First-principles data

CH$_3$CHCH$_2$ adsorbed on the Ru (10-15) facet / rev-vdW-DF2 (remark: this method missed its lab check) / ΔE$_{ads}$ (negative for stable adsorption) -1.81 eV / E$_{form}$ using CH$_4$ gas and H$_2$ gas as references 1.02 eV